C1 Se2 V2 (R-3m) (using the Nb2CSe2 cell parameters) was studied in r2SCAN+D3(BJ), where its N(E) within ~0.2 eV of E_F equals 0.429 states/eV per atom.

Within r2SCAN+SOC, TiAl3 (Pm-3m) (at 12 GPa) is found to have a N(E) within ~0.2 eV of E_F of 0.507 states/eV per atom.

Within GGA-PBEsol, Bi1 In1 Ti6 (P-6m2) is found to have a N(E) within ~0.2 eV of E_F of 1.189 states/eV per atom.

Within r2SCAN+rVV10, β-manganese monoboride (+2% equibiaxial strain in (100), other strain components zero) is found to have a N(E) within ~0.2 eV of E_F of 0.229 states/eV per atom, a spin polarization near the Fermi level of -24.28 % and a maximum atom-resolved spin moment of 2.277 Bohr magnetons.

Al2 As3 Ga1 (Immm) was studied in DFT-LDA, where its N(E) within ~0.2 eV of E_F equals 0.470 states/eV per atom, its G_Hill equals 30.86 GPa, its VRH Young's modulus equals 82.93 GPa, its Voigt-Reuss-Hill Poisson ratio ν_VRH equals 0.344, its v_L (polycrystal) equals 4.917 km/s and its shear sound speed (polycrystalline) equals 2.399 km/s.

Ag1 Au1 Ti1 (I4mm) (using the TiPtAu cell parameters) was studied in GGA-PBEsol, where its N(E) within ~0.2 eV of E_F equals 0.602 states/eV per atom, its mean Fermi speed equals 2.186 10⁵ m/s, its spin polarization near the Fermi level equals 23.76 % and its maximum atom-resolved spin moment equals 0.303 Bohr magnetons.

Within MS2, MgIrRhAl (F-43m) is found to have a N(E) within ~0.2 eV of E_F of 0.251 states/eV per atom and a mean Fermi speed of 9.779 10⁵ m/s.

Within r2SCAN+rVV10, Nb2 Ni2 Y1 (I4/mmm) is found to have a N(E) within ~0.2 eV of E_F of 1.355 states/eV per atom.